DFT results

formula	symmetry	functional	remark	result
Ca2CuO2F2	I4/mmm, tetragonal	hybrid DFT (HSE06)	-	minimum optical phonon frequency ω_min at the Γ point (imaginary modes negative) -115.1 1/cm
ZnHfO3	Amm2, orthorhombic	DFT (r2SCAN)	doubtful: two programs disagree under PBEsol	minimum optical phonon frequency ω_min at the Γ point (imaginary modes negative) 36.67 1/cm
CaLaAuGa	F-43m	DFT-PBEsol	-	minimum optical phonon frequency ω_min at the Γ point (imaginary modes negative) 61.66 1/cm
Y2NiPtC	P4/mmm, tetragonal	DFT-PBEsol	-	minimum optical phonon frequency ω_min at the Γ point (imaginary modes negative) 19.56 1/cm; basal-plane resistivity due to electron-phonon scattering at 300 K 36.74 μΩ-cm; phonon contribution to the c-axis resistivity at 300 K 16.71 μΩ-cm; λ 0.419; electronic mean free path at T = 300 K 6.213 nm